Calculated properties

[HSE06 with charge correction, band edges from PBE+U corrected to HSE06] mercury in a 1000 nm thick film of Ga17In19N36 with a doping level of 1×10^18 cm^-3: defect level above the VBM = 0.7422 eV